With HSE06, of the electrons alone, at long wavelengths, we obtain for Bi4Ta2O11 (space group P-1) a birefringence δ of 0.079 and a refractive index n of 2.280. Calculations on Ba4TbO(BO3)3 (space group Cm) with r2SCAN, of the electrons alone, at long wavelengths yield a birefringence δ of 0.053 and a refractive index n of 1.764. Calculations on scheelite-type HfGeO4 with r2SCAN, of the electrons alone, at long wavelengths yield a birefringence δ of 0.058 and a refractive index n of 2.083. Calculations on ZrSi2O6 (space group C2/c) with r2SCAN, of the electrons alone, at long wavelengths yield a birefringence δ of 0.058 and a refractive index n of 1.729. Calculations on SrNi4O8 (space group R-3m) with HSE06, on the structure from r2SCAN+U, of the electrons alone, at long wavelengths yield a birefringence δ of 1.042 and a refractive index n of 2.414. Calculations on Ba6La2In4O15 (space group Cc) with r2SCAN, of the electrons alone, at long wavelengths yield a birefringence δ of 0.024 and a refractive index n of 2.019. With HSE06, of the electrons alone, at long wavelengths, we obtain for MgAl2O4 spinel (space group Fd-3m) a birefringence δ of 0.000 and a refractive index n of 1.693. As measured, it has a refractive index of 1.72 (mean index). With r2SCAN, of the electrons alone, at long wavelengths, we obtain for CaY2O4 (space group Pnma) a birefringence δ of 0.046 and a refractive index n of 1.980.